{"formula": "amorphous InGaZnO4 of low density (5.53 g/cm³)", "case": "Ga atom (bonded to 4 O; 3.22 Å from the defect) at an O vacancy holding one H (charge -1; as H on metal; the missing O was bonded to 2 In and 1 Zn; nearest metals Zn at 1.7 Å, In at 1.7 Å, In at 2.3 Å, Zn at 3.2 Å and In at 3.3 Å)", "xc": "r2SCAN", "remark": "such values missed their lab check; a learned potential made the glass; metals trap two of the electrons, and in HSE06 such forms are almost never as stable as charge +1; the sign means little, as η is near 1", "quadrupole coupling C_Q of ⁷¹Ga [MHz]": 16.0, "field-gradient asymmetry η": 0.92}